Calculated properties

CaVO2 in R-3m; MS-B86bl (remark: not the ground state); net spin moment: 0.75 μB per atom